With transition-state theory on ωB97M-V//r2SCAN+rVV10, we obtain for the reaction N-H* + SiH3Cl → N-SiH3* + HCl on a-Si₃N₄ with 4.3 NH₂/nm² and 4.3 NH/nm² (lateral cell area 1.16 nm², under 10 Pa of gas) (remark: r2SCAN+rVV10 missed its lab check on sticking probabilities; its edge-sharing tetrahedra may be unusually reactive; one patch of a glass that a learned potential made; the adsorbed by-product has given its proton to another atom; the slab has a lower form) a log10 of the site-normalized net reaction rate in s⁻¹ at 150 °C, with competing channels neglected of 1.2, a log10 of the site-normalized net reaction rate in s⁻¹ at 250 °C, with competing channels neglected of 1.0, a log10 of the site-normalized net reaction rate in s⁻¹ at 350 °C, with competing channels neglected of 0.9 and a log10 of the site-normalized net reaction rate in s⁻¹ at 450 °C, with competing channels neglected of 0.8.
With transition-state theory on rev-vdW-DF2//r2SCAN+rVV10, we obtain for the reaction O-H* + Ru(EtCp)(NC4H4) → O-Ru(EtCp)* + pyrrole (Ru(EtCp)(NC4H4) = (ethylcyclopentadienyl)(pyrrolyl)ruthenium) on methylated a-SiO₂ representing SiOCH, with surface densities of 2.8 nm⁻² for Si-CH₃ and 1.4 nm⁻² for OH (lateral cell area 1.45 nm², under 10 Pa of gas) (remark: this method missed its lab check on sticking probabilities; one patch of a glass that a learned potential made; the slab may have a lower form) a log10 of the site-normalized net reaction rate in s⁻¹ at 150 °C, with competing channels neglected of -8.6, a log10 of the site-normalized net reaction rate in s⁻¹ at 250 °C, with competing channels neglected of -6.3, a log10 of the site-normalized net reaction rate in s⁻¹ at 350 °C, with competing channels neglected of -4.9 and a log10 of the site-normalized net reaction rate in s⁻¹ at 450 °C, with competing channels neglected of -4.0.
With transition-state theory on optB88-vdW//r2SCAN+rVV10, we obtain for the reaction Mo(CO)6 → Mo(CO)5* + CO* at a full inhibitor layer of 1,2,4-triazole (bound by triazole → C2H3N3*; 2.7 per nm²) on W (110), bare (lateral cell area 1.48 nm², under 10 Pa of gas) (remark: not checked against measurements; an unconfirmed saddle; the product can fall back, so it assumes a further step that takes 1 s; with estimated vibrations) a log10 of the site-normalized net reaction rate in s⁻¹ at 150 °C, with competing channels neglected of 4.1, a log10 of the site-normalized net reaction rate in s⁻¹ at 250 °C, with competing channels neglected of 0.9 and a log10 of the site-normalized net reaction rate in s⁻¹ at 350 °C, with competing channels neglected of -1.7.
With transition-state theory on optB88-vdW//r2SCAN+rVV10, we obtain for the reaction Ta(NMe2)5 → TaC8H23N4* + C2H6N* + H* (in which further bonds part too; Ta(NMe2)5 = pentakis(dimethylamido)tantalum) on Mo (110), bare (lateral cell area 1.12 nm², under 10 Pa of gas) (remark: r2SCAN+rVV10 missed its lab check on sticking probabilities; a lower path may exist; other bonds change too; the adsorbed molecule has a nearly broken bond) a log10 of the site-normalized net reaction rate in s⁻¹ at 150 °C, with competing channels neglected of 4.1, a log10 of the site-normalized net reaction rate in s⁻¹ at 250 °C, with competing channels neglected of 4.1, a log10 of the site-normalized net reaction rate in s⁻¹ at 350 °C, with competing channels neglected of 4.0 and a log10 of the site-normalized net reaction rate in s⁻¹ at 450 °C, with competing channels neglected of 4.0.
With transition-state theory on rev-vdW-DF2//r2SCAN+rVV10, we obtain for the reaction O-H* + Ru(chd)(CO)3 → O-Ru(CO)3(chd·H)* (Ru(chd)(CO)3 = tricarbonyl(1,3-cyclohexadiene)ruthenium) on amorphous HfO₂ with 6.7 OH/nm² (lateral cell area 1.19 nm², under 10 Pa of gas) (remark: this method missed its lab check on sticking probabilities; a lower path may exist; includes a surface proton's move; one patch of a glass that a learned potential made; the product can fall back, so it assumes a further step that takes 1 s; with estimated vibrations) a log10 of the site-normalized net reaction rate in s⁻¹ at 150 °C, with competing channels neglected of -24.1, a log10 of the site-normalized net reaction rate in s⁻¹ at 250 °C, with competing channels neglected of -22.2, a log10 of the site-normalized net reaction rate in s⁻¹ at 350 °C, with competing channels neglected of -20.9 and a log10 of the site-normalized net reaction rate in s⁻¹ at 450 °C, with competing channels neglected of -20.0.
With transition-state theory on r2SCAN+rVV10, we obtain for the reaction O-H* + HfCl4 → O-HfCl3* + HCl at a full inhibitor layer of ethanol (bound by EtOH + OH* → C2H5O* + H2O; 5.4 per nm²), less one molecule per cell, on amorphous Al₂O₃ with 7.2 OH/nm² (lateral cell area 1.11 nm², under 10 Pa of gas) (remark: not checked against measurements; one patch of a glass that a learned potential made; the slab has a lower form; with estimated vibrations) a log10 of the site-normalized net reaction rate in s⁻¹ at 150 °C, with competing channels neglected of 1.8, a log10 of the site-normalized net reaction rate in s⁻¹ at 250 °C, with competing channels neglected of 3.7 and a log10 of the site-normalized net reaction rate in s⁻¹ at 350 °C, with competing channels neglected of 3.6.
Calculations on the reaction HfCp(NMe2)3 → C11H22HfN3* + H* (by C-H scission; HfCp(NMe2)3 = (cyclopentadienyl)tris(dimethylamido)hafnium) at a full inhibitor layer of trichloro(propyl)silane (bound by Si(nPr)Cl3 → SiC3H7Cl* + 2 Cl*; 1.3 per nm²), less one molecule per cell, on Ru (0001), bare (lateral cell area 1.57 nm², under 10 Pa of gas) with transition-state theory on r2SCAN+rVV10 (remark: not checked against measurements; the inhibitors move aside, over an unknown barrier; with estimated vibrations) yield a log10 of the site-normalized net reaction rate in s⁻¹ at 150 °C, with competing channels neglected of 4.1, a log10 of the site-normalized net reaction rate in s⁻¹ at 250 °C, with competing channels neglected of 4.1 and a log10 of the site-normalized net reaction rate in s⁻¹ at 350 °C, with competing channels neglected of 4.0.
Calculations on the reaction C2H3O2* + NH3 → AcOH + NH2* at a full inhibitor layer of acetic acid (bound by AcOH → C2H3O2* + ½ H2; 6.7 per nm²) on Cu (111), bare (lateral cell area 1.48 nm², under 10 Pa of gas) with transition-state theory on optB88-vdW//r2SCAN+rVV10 (remark: r2SCAN+rVV10 missed its lab check on layers' densities and losses; includes a rearrangement of the surface; other bonds change too) yield a log10 of the site-normalized net reaction rate in s⁻¹ at 150 °C, with competing channels neglected of -5.2, a log10 of the site-normalized net reaction rate in s⁻¹ at 250 °C, with competing channels neglected of -3.9, a log10 of the site-normalized net reaction rate in s⁻¹ at 350 °C, with competing channels neglected of -3.1 and a log10 of the site-normalized net reaction rate in s⁻¹ at 450 °C, with competing channels neglected of -2.6.